Simulation summary

compound & symmetry & case & method & distance between tungsten and its closest atom in the bulk, charge 0 [angstrom] & Lowdin charge of W, bulk defect in charge state 0 [e] & local magnetic moment of W in the bulk host, charge state 0 (Hirshfeld partitioning) [Bohr magnetons] & ΔV$_{rel}$ (bulk, q = 0) [Å³] \\
\hline
Ge & Fd-3m & W on Ge's site at the 30° Shockley partial, Burgers vector 1/6⟨112⟩, line along ⟨110⟩, glide plane (111), core structure: glide set, with its core atoms paired along the line, one defect per 16.1 Å of line & r2SCAN & 2.48 & 0.54 & 1.58 & 4.4 \\